First-principles data

CdHgSTe (R3m) by HSE06 -> theoretical ε(lowest unoccupied) − ε(highest occupied) 0.177 eV
trigonal In2Ga2Se3Te (P3m1, #156) by PBE+D4 -> theoretical ε(lowest unoccupied) − ε(highest occupied) 0.000 eV
rutile tin dioxide (P42/mnm, #136), neutral H at an interstitial site, 24-atom supercell by GGA-PBEsol -> theoretical ε(lowest unoccupied) − ε(highest occupied) 0.000 eV
trigonal SrGaGeH (P3m1, #156), Sr-site La, site fraction 1/9 by PBEsol+D3 -> theoretical ε(lowest unoccupied) − ε(highest occupied) 0.000 eV
triclinic GaAlAs2 (P1, #1), neutral As-on-Ga antisite defect (site 3 of 3), 24-atom supercell by PBEsol+D3(BJ) -> theoretical ε(lowest unoccupied) − ε(highest occupied) 0.000 eV
triclinic Sb4Te3Se3 (P1, #1) by r²SCAN -> theoretical ε(lowest unoccupied) − ε(highest occupied) 0.095 eV
Pb3S2Se (I4/mmm) by GGA-PBEsol -> theoretical ε(lowest unoccupied) − ε(highest occupied) 0.153 eV, theoretical widest gap in the density of states around EF 0.366 eV
trigonal SnSi5C6 (P3m1, #156), C-site N (site 6 of 6), site fraction 1/24 by r²SCAN -> theoretical ε(lowest unoccupied) − ε(highest occupied) 0.000 eV
orthorhombic Sn3Si3Ge10 (Imm2, #44), neutral Ge-on-Sn antisite defect (next to 2 Ge and 2 Si), 32-atom supercell by GGA-PBE -> theoretical ε(lowest unoccupied) − ε(highest occupied) 0.000 eV
orthorhombic CsAl3 (F222, #22) by SCAN -> theoretical ε(lowest unoccupied) − ε(highest occupied) 0.089 eV
monoclinic Y2Sc3N5 (C2/m, #12) by GGA-PBE -> theoretical ε(lowest unoccupied) − ε(highest occupied) 0.059 eV
monoclinic BiSbTe3 (P2/m, #10), Bi-site Pb, 25% Pb-doped by PBE+D3(BJ) -> theoretical ε(lowest unoccupied) − ε(highest occupied) 0.000 eV
cubic Hf4Ni4Si3Ge (P-43m, #215), neutral native Ge interstitial, 24-atom supercell by GGA-PBEsol -> theoretical ε(lowest unoccupied) − ε(highest occupied) 0.000 eV
orthorhombic InGaPAs (Pmm2, #25), P-site Si, site fraction 1/8 by r²SCAN -> theoretical ε(lowest unoccupied) − ε(highest occupied) 0.000 eV
t-hafnium oxide, O-site F, 25% F-doped by HSE06 -> theoretical ε(lowest unoccupied) − ε(highest occupied) 0.049 eV
In4GaP3As2 (Cm), neutral Ga-on-P antisite (site 2 of 3), 30-atom cell by r²SCAN (remark: doubtful: the moment doesn't fit the electron count, so bands are partly filled on this k-mesh) -> theoretical ε(lowest unoccupied) − ε(highest occupied) 0.000 eV